DFT results

Within r²SCAN, Zr impurity in NiAl (Pm-3m, #221) (element-rich limits at μi = μi(pure element) or where a vacancy formation energy reaches zero, other compounds neglected) (remark: this method missed its lab check; this route is in doubt) is found to have a Ni-rich equilibrium activation enthalpy of diffusion via V_Ni, with its most stable site as the zero of energy of 6.59 eV, a Q (V_Al mechanism, equilibrium, Ni-rich, from the most stable site) of 2.69 eV, a Q (V_Ni mechanism, equilibrium, Al-rich, from the most stable site) of 3.42 eV and an Al-rich equilibrium activation enthalpy of diffusion via V_Al, with its most stable site as the zero of energy of 3.75 eV.